capacitor at V = 0 (film: wurtzite Al0.67Sc0.33N (0001), both electrodes: IrAl (001) with Ir termination), 8 cation planes thick, ordered alloy with zigzag chains of the rarer cation, CsCl-type IrAl strained to fit the film, abrupt single-domain model / RPBE on r²SCAN+rVV10 geometries (remark: the same calculation in r2SCAN+rVV10 missed its lab check; the electrode is strained by up to 5.7%; includes any change in the interface's bonding) / change in electron Schottky barrier height on polarization reversal (P away from minus toward the electrode): 0.41 eV
shorted MIM capacitor with a wurtzite Al0.67Sc0.33N(0001) dielectric and Al(111) electrodes, 8 cation planes thick, ordered alloy with zigzag chains of the rarer cation, fcc Al strained to fit the film, abrupt single-domain model, with 1/3 H added for each outermost cation at its top interface, at the bottom electrode / r²SCAN+rVV10 (remark: this method missed its lab check; an electrode reconstructed; includes any change in the interface's bonding) / change in electron Schottky barrier height on polarization reversal (P away from minus toward the electrode): -0.35 eV / Δφ_Bn on switching P from pointing toward the electrode to pointing away from it, scaled to the thick-film limit: -0.34 eV / screening length λ_eff: -0.014 Å